DFT results

(111)-oriented bixbyite In2O3 with a bare surface, surface In atom (bonded to 6 O; 0.8 Å below the surface's top heavy atom) | r²SCAN on r²SCAN+rVV10 geometries | Bader charge on In in the ground state 1.92 e | final-state Bader charge of In, including the core-hole charge 2.36 e